| compound | space group | case | theory | remark | result |
|---|---|---|---|---|---|
| C5GeSi4Sn2 | P3m1 | +3% biaxial strain parallel to (0001), zero out-of-plane strain | DFT (PBE) | - | density of states within about 0.4 eV of the Fermi level 0.090 states/eV per atom; energy relative to the unstrained cell 23.49 meV/atom; mean in-plane stress, positive in tension 8.801 GPa |
| Ga2N4NbTa | P3m1 | ordered, space group P3m1, 10% unlike pairs | DFT (PBE) | - | density of states within about 0.4 eV of the Fermi level 0.181 states/eV per atom; energy relative to the P-6m2 order with 40% unlike pairs 71.74 meV/atom |
| NbO8TiV2 | Imm2 | - | PW91 | - | density of states within about 0.4 eV of the Fermi level 0.381 states/eV per atom; spin polarisation near the Fermi level 67.96 %; largest spin moment on one atom 1.304 μB |
| CuMg6S7 | R-3m | - | DFT (PBE) | doubtful | density of states within about 0.4 eV of the Fermi level 0.229 states/eV per atom; spin polarisation near the Fermi level -30.77 % |
| Ga2NSb | Cm | - | r2SCAN meta-GGA | - | density of states within about 0.4 eV of the Fermi level 0.163 states/eV per atom |
| ordered Ta0.25Nb0.75N | Pmm2 | - | DFT (PBEsol) | - | density of states within about 0.4 eV of the Fermi level 0.509 states/eV per atom |
| Rh2Sn | Pnma | +2% uniaxial strain along [010], other dimensions held | DFT (PBE) | - | density of states within about 0.4 eV of the Fermi level 0.816 states/eV per atom; energy relative to the unstrained cell 4.126 meV/atom; uniaxial stress, positive in tension 4.410 GPa |
| Hg3Mg3S5Se | P3m1 | keeping the Mg3Pb3S5Se lattice | DFT (PBEsol) | - | density of states within about 0.4 eV of the Fermi level 0.165 states/eV per atom |
| O8Ta3W | Pmmm | - | DFT (PBE) | - | density of states within about 0.4 eV of the Fermi level 0.437 states/eV per atom |
| RuCoCu4Al6 | P2/m | at 6 GPa | DFT (PBEsol) | - | density of states within about 0.4 eV of the Fermi level 0.422 states/eV per atom |
| CoIr | R-3m | -2.4% uniaxial strain parallel to [0001] | DFT (PBEsol) | - | density of states within about 0.4 eV of the Fermi level 1.218 states/eV per atom; largest spin moment on one atom 1.567 μB; energy relative to the unstrained cell 12.86 meV/atom; uniaxial stress, positive in tension -13.28 GPa |
| LiO13Ti8 | R-3 | at 2 GPa | GFN1-xTB (tight binding) | - | density of states within about 0.4 eV of the Fermi level 0.976 states/eV per atom |
| CaFe2Se4 | Fd-3m | - | DFT (PBE) | not the ground state | density of states within about 0.4 eV of the Fermi level 0.938 states/eV per atom; spin polarisation near the Fermi level -81.12 %; largest spin moment on one atom 1.082 μB |
| N6Nb4TiZr | C2 | +0.8% (001) biaxial strain | DFT (PBEsol) | - | density of states within about 0.4 eV of the Fermi level 0.410 states/eV per atom; energy relative to the unstrained cell 1.933 meV/atom; mean in-plane stress, positive in tension 3.608 GPa |
| Hf3O8W | Pmmm | +2% (001) biaxial strain | r2SCAN meta-GGA | doubtful: the average over energy may be far from the value at the Fermi level itself, and can even change the other way | density of states within about 0.4 eV of the Fermi level 0.412 states/eV per atom |
| NbReS2Te2 | Pmn21 | - | r2SCAN+rVV10 | - | density of states within about 0.4 eV of the Fermi level 0.319 states/eV per atom |